crystal, case, method, remark, result
"Si(110), with one H on each top Si atom", "etch step (*Si)(*SiH)SiF2 + HCl(g) → (*Si)SiClF2 + *SiH2 (HCl breaking the Si-Si chain bond; once the site has reacted with 1 HF), 1.25 nm² cell", transition-state theory on r2SCAN+rVV10, this method missed its lab check on barriers, log10 of the reaction rate per free site in s⁻¹ from the gas phase at 1 Torr and 25 °C -14.3; log10 of the reaction rate per free site in s⁻¹ from the gas phase at 1 Torr and 250 °C -7.0; log10 of the reaction rate per free site in s⁻¹ from the gas phase at 1 Torr and 600 °C -2.9; log base 10 of the per-second reaction rate constant of the adsorbed species at 25 °C -8.1; log base 10 of the per-second reaction rate constant of the adsorbed species at 250 °C 0.4
hydroxylated α-cristobalite SiO2(101) with 4.9 single silanols per nm², "reaction O-SiMe3* + H → O-SiMe2* + CH4 (ligand's removal by a hydrogen atom; following O-H* + SiMe3(NMe2) → O-SiMe3* + HNMe2; the grafted Si is bonded to one O of the surface), surface cell area 1.63 nm²", transition-state theory on HSE06-D3(BJ)//r2SCAN+rVV10, not checked against measurements; a lower path may exist, log10 of the reaction rate per free site in s⁻¹ from the gas at 1 Torr and 100 °C -10.0; log10 of the reaction rate per free site in s⁻¹ from the gas at 1 Torr and 200 °C -6.9; log10 of the reaction rate per free site in s⁻¹ from the gas at 1 Torr and 300 °C -4.9; log10 of the reaction rate per free site in s⁻¹ from the gas at 1 Torr and 400 °C -3.5